Calculated properties

G0W0@ωB97X-D3(BJ)//ωB97X-D3(BJ) predicts that gaseous Ni(dmap) (name: (1-dimethylamino-2-propoxo)nickel) (remark: not checked against measurements) has a binding energy of occupied level 13, counted from the highest, with levels of like energy grouped of 10.7 eV, a binding energy of occupied level 14, counted from the highest, with levels of like energy grouped of 11.3 eV, a binding energy of occupied level 15, counted from the highest, with levels of like energy grouped of 12.0 eV, a binding energy of occupied level 16, counted from the highest, with levels of like energy grouped of 12.0 eV, a binding energy of occupied level 17, counted from the highest, with levels of like energy grouped of 12.3 eV and a binding energy of occupied level 18, counted from the highest, with levels of like energy grouped of 12.4 eV.

DFT (r2SCAN) predicts that Si on Zr's site in amorphous Ru50Zr50 (mean over sites) (remark: this method missed its lab check; a learned potential made the glass; only 1 site gave a value; sites were chosen for an easy hop of the host's atom) has a vacancy-hop activation energy relative to Zr self-diffusion (migration barrier difference minus binding energy) of -0.09 eV.

LAK on r2SCAN geometries gives an O atom (bonded to 2 In and 1 Ga at 1.92 to 2.11 Å) in amorphous phase of In-Ga-Zn-O with 2:1:3 cation stoichiometry (defect-free, quenched sample 7) (remark: such values missed their lab check; a learned potential made the glass) a nuclear quadrupole coupling constant C_Q of ¹⁷O of 5.59 MHz.

r2SCAN+rVV10 predicts that an isolated slab with 3 metal-atom layers built from bulk ferroelectric Pca21 Hf0.5Zr0.5O2 in the (001) orientation (polar axis c, Hf and Zr in alternate planes, 1×2 cell, with 1 × (O²⁻ added on the positive face and O²⁻ taken off on the negative face) per 53 Å² cell) (remark: the same calculation in HSE06 missed its lab check; it may have no barrier to the lower form; only metastable; the k-mesh can miss a band edge) has an ionisation energy I from bulk E_v at the surface with positive bound charge of 8.51 eV and an ionization energy from the bulk VBM at the negative polar surface of 7.75 eV.

LDA + Landauer transport predicts that Co substituting for Ru at the Σ7 (321)[-111] symmetric tilt grain boundary in CsCl-type RuAl (3.0 solute atoms per nm²) (remark: the same calculation in r2SCAN missed its lab check on pure metals' clean boundaries; the functionals differ widely on the added resistance; what a magnetic solute adds depends strongly on the functional; the functionals differ on the solute's moment; may not be converged; its magnetic state is unsure) has a RA_↑ of 1.71 fΩ m² and a spin-resolved specific resistance (spin down) of 1.71 fΩ m².

RPBE//rev-vdW-DF2 predicts that the ScSi(010) surface reaction cyclo[C(CH3)(SiI2)CHCHCHCH](ad) → cyclo[C(CH3)(SiI)CHCHCHCH](ad) + I(ad) (Sc/Si-terminated, axis convention c < a < b) (remark: not checked against measurements; a pose with a barely broken bond is lower) has a surface reaction energy ΔE, each adsorbate in its own cell of -0.26 eV.

DFT (LDA) predicts that layered hexagonal Al0.75Sc0.25N co-doped with 8.33 cat% Zn and 8.33 cat% Hf, held flat (stress-free, one quasi-random Al28Sc12Hf4Zn4N48 cell) (remark: not checked against measurements) has an a-axis length of 3.421 Å and a c of 4.290 Å.

rev-vdW-DF2 predicts that the band of the Si-O stretch of OH bonded to Hf and Si (one mode per cell) at the reacting site after the step O-HfCl3* + H2Se → O-HfCl2(SeH)* + HCl (earlier: HfCl4 binds at O-H and loses Cl as HCl) on α-cristobalite SiO2(101) with 4.9 single silanols per nm² (1.6 nm² cell) (remark: the product may have lower forms) has a mean length of the bonds involved in the stretch of 1.691 Å.

DD-r2SCAN gives a titanium monovacancy (V_Ti) in anatase TiO2 (net spin 2 μB at charge 0 and 1 μB at charge -1, in a metastable form at charge 0) (remark: one charge is never the lowest (negative U); one vibration describes it poorly; the host also self-traps holes; from an extrapolated curve; such barriers missed their lab check, and real ones can be far lower) a height of the crossing point above the initial-state minimum in the configuration coordinate diagram, hole capture at q = -1 of 0.00 eV and a Marcus hole-capture barrier, q = -1 of 0.02 eV.

HSE06 on r2SCAN geometries gives an In atom (neighbours O at 2.14, 2.15, 2.19 and 2.25 Å; H at 1.76 Å; nearest metal Ga at 3.22 Å; 1.76 Å from the defect) at an O vacancy holding one H (charge -1; as H on metal; the missing O was bonded to 1 In, 1 Ga and 1 Zn; nearest metals Zn at 1.7 Å, Ga at 1.9 Å, In at 2.6 Å, Ga at 3.0 Å and Ga at 3.4 Å) in amorphous phase of In-Ga-Zn-O with 1:2:1 cation stoichiometry (remark: such values missed their lab check, which had only other elements; a learned potential made the glass; it may ionize in a larger cell; metals trap two of the electrons, and in HSE06 such forms are almost never as stable as charge +1) a quadrupole coupling constant C_Q of ¹¹⁵In of -347 MHz and an electric field gradient asymmetry parameter of 0.48.

HSE06-D3(BJ)//r2SCAN+rVV10 predicts that the reaction O-InCl2* + H2O → O-InCl(OH)* + HCl (co-reactant's ligand exchange; following O-H* + InCl3 → O-InCl2* + HCl; the grafted In is bonded to one O and one OH of the surface) on hydroxylated rutile SnO2(110), with 4.7 terminal OH and 4.7 bridging OH per nm² (1.29 nm² cell) (remark: r2SCAN+rVV10 missed its lab check on barriers; other bonds change too; sensitive to the slab's thickness) has an effective energy barrier including the desorption step (largest climb from any state to any later state) of 1.56 eV.

all-electron r2SCAN ΔSCF on r2SCAN+rVV10 geometries gives a Cl atom (bonded to Nb; Cl-Nb 2.27 Å; one of 3 alike) of gaseous niobium pentachloride (NbCl5) (isolated molecule) (remark: its lab check passed, but lacked some of these elements) a ΔBE(Cl 2p3/2) vs. Cl bonded to H in HCl(g) of -1.26 eV.

r2SCAN+rVV10 predicts that the reaction Mn* + 2 Cl* + CNCH3(g) → Mn vacancy + MnCl2(CNCH3)(g) at a top Mn atom (originally bonded to 5 Cl) on MnCl2(10-14) (1.58 nm² cell) (remark: not checked against measurements) has a total reaction energy per atom removed of 1.81 eV.

PW6B95-D3(BJ)//ωB97X-D3(BJ) predicts that the vapor-phase ligand metathesis of HfI4 with SiH2Cl2 giving HfHI3 and SiHCl2I (remark: not checked against measurements) has a ΔH of reaction at 298 K of 118.4 kJ mol⁻¹.

ωB97M-V//ωB97X-D3(BJ) gives the reactant complex (RC) of the protolysis Sn(OH)Cl3(g) + H2O(g) → Sn(OH)2Cl2(g) + HCl(g) (singlet) (remark: not checked against measurements) a ΔH(298 K) relative to separated reactants of -44.1 kJ mol⁻¹.

CCSD(T)//ωB97X-D3(BJ) gives the gas-phase conversion of Al(CH3)3 to Al(SiCl3)(CH3)2 via silylation by Si2Cl6 with release of SiCl3CH3 (remark: not checked against measurements) a ΔH of reaction at 298 K of -36.3 kJ mol⁻¹.

DFT (r2SCAN) gives an O atom (bonded to 2 Ga and 1 Zn; 3.98 Å from the defect) at interstitial H (charge +1; as a hydroxyl; nearest metals Ga at 2.4 Å, Ga at 2.5 Å, Zn at 2.8 Å, Zn at 2.8 Å and Ga at 3.0 Å) in gallium zinc oxide (amorphous, 1 Ga per 1 Zn) (remark: such values missed their lab check; a learned potential made the glass) a nuclear quadrupole coupling constant C_Q of ¹⁷O of 5.21 MHz and an electric field gradient asymmetry parameter of 0.39.

PBE0-D3(BJ)//ωB97X-D3(BJ) predicts that gaseous PH(NEt2)2 (name: bis(diethylamino)phosphine) (remark: not checked against measurements) has an IP_vert of 7.51 eV and an adiabatic IE of 6.87 eV.

DFT (PBEsol) predicts that Mo transport along the (11-22)/[1-100] symmetric tilt grain boundary in hexagonal close-packed Ru (remark: the same calculation in r2SCAN missed its lab check) has a diffusion activation energy along [1-100], including any defect formation of 4.57 eV, a diffusion activation energy along [11-2-3], including any defect formation of 3.81 eV, an activation energy difference relative to bulk diffusion, along the easiest direction of -1.74 eV and a segregation-corrected activation energy difference, Q_gb + E_seg − Q_bulk (easiest direction) of -1.91 eV.

r2SCAN ΔSCF gives the germanium–indium complex (Ge_Ga–In_Ga) in β-Ga2O3 (C2/m, no. 12) (charge +1, on the Ga site with 4 O at 1.84 to 1.87 Å and the Ga site with 6 O at 1.94 to 2.07 Å, atom: In with 6 O at 2.08 to 2.19 Å, part of the defect) (remark: such values missed their lab check, which had only other elements) an In 3d core-level binding energy shift relative to substitutional In on the Ga site in charge state 0 of 0.43 eV, an initial-state contribution to the In 3d core-level shift relative to substitutional In on the Ga site in charge state 0 of 0.43 eV and an In 3d XPS shift due to final-state effects (referenced to indium substituting for gallium in the 0 charge state) of 0.00 eV.

r2SCAN+rVV10 gives the reaction Ge-Ge + H2 → Ge-H + H-Ge of one molecule with one Ge-Ge bond in non-crystalline GeSe (at one 2.55 Å bond picked as typical, with the attacked Ge bonded to 2 Se and 2 Ge, and the leaving Ge to 3 Se and 1 Ge at angles of 105°, 115° and 132° to the bond, before the molecule comes) (remark: a learned potential made the glass) a partial charge of the attacked germanium from Bader analysis of 0.51 e and a Bader charge of the leaving germanium of 0.76 e.

RPBE on r2SCAN geometries gives Fe on Co's site in CoSi2 (Fm-3m) (remark: not checked against measurements) a dissolution energy of Fe with elemental bulk Fe and Co as reference states of 0.66 eV.

a mean-field microkinetic model on RPBE//rev-vdW-DF2 (worse than guessing on published processes) predicts that MeCpRh(CHD)/O3/H2 thermal ALD of Rh on Rh(211) (doses: 10 Pa for 2 s then 100 Pa for 10 s then 100 Pa for 10 s, with 5 s purges, chd: 1,3-cyclohexadiene) (remark: this model missed its lab check; every site acts as a step edge in the model; the precursor already loosens a ligand as it lands; the model has no sink for the precursor's carbon, so any that stays limits growth; unlimited, CVD-like growth from an endless supply of gas, with solid C favoured) has a net GPC (Rh, 100 °C) of 0.40 atoms/nm², a net GPC (Rh, 200 °C) of 0.51 atoms/nm² and a net GPC (Rh, 300 °C) of 0.40 atoms/nm².

PBEsol on rescaled r2SCAN geometries gives an extra B atom in amorphous Ti35Si22N43 (in one cell, at the highest saddle of the easiest endless path, with nearby atoms Si 1.89, Si 2.00, Ti 2.08, Si 2.12 Å away, without zero-point energy) (remark: not checked against measurements; for H in metallic glasses such barriers are mostly above the measured ones; a learned potential made the glass) an activation energy for B permeation per atom, with respect to α-rhombohedral B of 2.25 eV and an E_a,diff of 2.22 eV.

ωB97X-D3(BJ) predicts that RhH(CO)3 + HF → RhH2F(CO)3 (gas phase, oxidative addition) has a ΔS‡ (298 K, 1 bar, singlet path, vs. separated reactants) of -135.1 J/(mol K) and a ΔZPE‡ (singlet, relative to separated reactants) of -1.2 kJ mol⁻¹.

r2SCAN on r2SCAN+rVV10 geometries predicts that intact adsorbed SiH2Cl2 on β-Si3N4(10-10) surface with 4.5 NH2 and 4.5 NH groups per nm² (coverage 0.76 per nm²) has an adsorbate-induced vacuum level shift relative to the adsorbate-free surface of 0.89 eV.

r2SCAN+rVV10 gives the band of the bend of CH bonded to two C (mixed with the C-C stretch of CH bonded to two C; the highest in wavenumber of 7 such; one mode per cell) at the reacting site after the step Si-H* + CoCp2 → Si-C5H5* + CoH(C5H5) on Si(100)-(2×1)-H phase with all dimers doubly occupied as H–Si–Si–H (1.2 nm² cell) (remark: the product may have lower forms) a participation of the named motion in the band of 68 %.

LAK on r2SCAN geometries gives an O atom (bonded to 2 In and 1 Ga; 2.55 Å from the defect) at an O vacancy (charge 0; the missing O was bonded to 2 In and 2 Ga; nearest metals In at 1.7 Å, Ga at 1.7 Å, In at 2.1 Å, Ga at 2.9 Å and Ga at 3.6 Å) in indium gallium oxide (amorphous, 2 In per 1 Ga) (remark: such values missed their lab check; a learned potential made the glass; includes a lasting rearrangement of the glass) a nuclear quadrupole coupling constant C_Q of ¹⁷O of 5.03 MHz.

rev-vdW-DF2 gives pyridine molecule adsorbed on bare Nb(110) (coverage 0.81 per nm², intact) (remark: the same calculation in r2SCAN+rVV10 missed its lab check) an E_ad (negative values indicate attraction to the surface) of -3.08 eV.

TASK on r2SCAN geometries gives heavily doped SiGe (F-43m) with 3.12% substitution of Si by Be ([Be] = 7.3×10²⁰ cm⁻³) (ordered alloy, periodic array of neutral dopants, at the undoped r2SCAN lattice, no spin-orbit coupling) (remark: not checked against measurements) a Fermi energy below the valence band edge for jellium doping of the pure host to the same hole density of 0.498 eV.

PBEsol ΔSCF on r2SCAN+rVV10 geometries predicts that an F atom (in C5HF6O2; bonded to C; F-C 1.31 Å; one of 2 alike) of reacted hexafluoroacetylacetone (enol) (split into C5HF6O2 (on Ga and N) and H (on N)) on clean GaN(10-10) surface (coverage 1.01 per nm²) (remark: not checked against measurements; other products may be lower) has a core-level F 1s binding-energy shift relative to F bonded to C in gaseous Hhfac, a mean over 3 such atoms of -0.92 eV.

r2SCAN+rVV10 predicts that the band of the Mo-O stretch of O bonded to Hf and Mo (one mode per cell) at the reacting site after the step O-H* + MoO2Cl2 → O-MoO2Cl* + HCl on hydroxyl-covered monoclinic HfO2(001) with 7.6 bridged OH groups per nm² (1.1 nm² cell) (remark: not checked against measurements; the product may have lower forms) has an infrared intensity I_⊥ (per cell, field perpendicular to the surface plane) of 20 km/mol.